Computed values

At the r²SCAN level, intermetallic VRh₄Ga₃ [No. 123] shows a magnetization M of 0.00 μB per atom.
According to r²SCAN+rVV10, C₂H₈Co₃O₁₀S₂ [No. 14] has a magnetization M of 0.00 μB per atom.
At the r²SCAN level, Li2CaNpF8 [C2] shows a magnetization M of 0.00 μB per atom.
According to r²SCAN, intermetallic Ni₄Pt₇Al [No. 2] has a magnetization M of 0.41 μB per atom.
According to r²SCAN, intermetallic ZrMnPt₆ [No. 123] has a magnetization M of 0.62 μB per atom.
According to r²SCAN+U, Li2NpSnBr8 [P-1] has a magnetization M of 0.25 μB per atom.
At the r²SCAN level, Co6Ni5Rh [Cmmm] shows a magnetization M of 1.32 μB per atom.
According to r²SCAN+rVV10, CsTl2IrBr8 [P2/m] has a magnetization M of 0.08 μB per atom.
According to r²SCAN+U, the silver cobalt aluminum fluoride Ag₂CoAlF₇ [No. 2] has a magnetization M of 0.00 μB per atom.
At the r²SCAN level, Ca2FeAlAsO3 [P4/nmm] shows a magnetization M of 0.00 μB per atom.
According to r²SCAN, Co4ZnGe2 [R-3m] has a magnetization M of 0.00 μB per atom.
According to r²SCAN, the potassium zinc fluoride K₆Zn₃F₁₄ [No. 143] has a magnetization M of 0.09 μB per atom.
According to r²SCAN+rVV10, the potassium silver copper chloride K₃AgCu₂Cl₈ [No. 164] has a magnetization M of 0.00 μB per atom.
According to r²SCAN+U, CrV2O6 [C2/m] has a magnetization M of 0.44 μB per atom.
At the r²SCAN+rVV10 level, HgH₂F₅ [No. 1] shows a magnetization M of 0.00 μB per atom.
According to r²SCAN+U, the sodium thallium neptunium bromide NaTlNpBr₆ [No. 163] has a magnetization M of 0.33 μB per atom.
According to r²SCAN+rVV10, Y8GeSb5 [I-4] has a magnetization M of 0.33 μB per atom.
At the r²SCAN+U level, ZrV2F8 [C2/m] shows a magnetization M of 0.00 μB per atom.
According to r²SCAN, intermetallic Ti₆RhZn₅ [No. 71] has a magnetization M of 0.00 μB per atom.
According to r²SCAN, the scandium manganese cobalt boride Sc₂MnCo₅B₂ [No. 127] has a magnetization M of 0.00 μB per atom.
At the r²SCAN level, the iron nickel zinc carbide FeNi₂ZnC [No. 123] shows a magnetization M of 0.00 μB per atom.
According to r²SCAN+rVV10, the cesium neptunium bromide Cs₂NpBr₆ [No. 225] has a magnetization M of 0.00 μB per atom.
At the r²SCAN level, the silver magnesium fluoride Ag₆MgF₁₂ [No. 148] shows a magnetization M of 0.21 μB per atom.
According to r²SCAN+U+rVV10, MnP₅O₁₅ [No. 11] has a magnetization M of 0.19 μB per atom.
According to r²SCAN+rVV10, the barium scandium arsenide Ba₂ScAs₂ [No. 72] has a magnetization M of 0.00 μB per atom.
At the r²SCAN+U level, CeFe(PO₄)₂ [No. 147] shows a magnetization M of 0.00 μB per atom.
According to r²SCAN+rVV10, Cu(SO4)2 [C2/m] has a magnetization M of 0.00 μB per atom.
At the r²SCAN level, NaMnAs [P4/nmm] shows a magnetization M of 0.00 μB per atom.
At the r²SCAN level, intermetallic YV₂Co₁₀ [No. 71] shows a magnetization M of 1.15 μB per atom. As measured, YV2Co10 (ThMn12 type, I4/mmm) has a saturation moment per atom of 0.54 μB (average per 3d transition metal atom).
At the r²SCAN+U level, CoMn₅(PO₄)₆ [No. 1] shows a magnetization M of 0.00 μB per atom.
At the r²SCAN level, intermetallic LaIr₃Cu₂ [No. 191] shows a magnetization M of 0.00 μB per atom.
At the r²SCAN+U level, the magnesium zinc chromium oxide Mg₆ZnCrO₈ [No. 123] shows a magnetization M of 0.25 μB per atom.